Simulation summary

DFT-HSE06 gives hexagonal SrNiO3 (space group P63/mmc) (+3% uniaxial strain along [1-100]) (remark: doubtful) an effective mass of electrons of 1.34 m_0.

DFT-r2SCAN gives BaNiF6 (space group #166) a calculated band gap E_g of 2.03 eV.

DFT-r2SCAN predicts that Cd2Pb3Sn3S8 (space group #25) (+1.5% axial strain in the [100] direction) has a unit-cell parameter a of 4.147 Å, a unit-cell parameter b of 11.59 Å, a c lattice constant of 8.169 Å, a density of 6.172 g/cm³, a mean NN distance of 2.816 Å and a minimum distance from Sn to its nearest neighbors of 2.790 Å.

DFT-r2SCAN predicts that MgHfBi (space group #129) has a C33 of 136.6 GPa, a C44 of 31.71 GPa, an isotropic Poisson ratio (VRH) of 0.264, a speed of sound (longitudinal, polycrystalline) of 3.589 km s⁻¹, a transverse sound velocity v_t of the polycrystalline aggregate of 2.033 km s⁻¹ and an elastic-constant Debye temperature T_D of 234.0 K.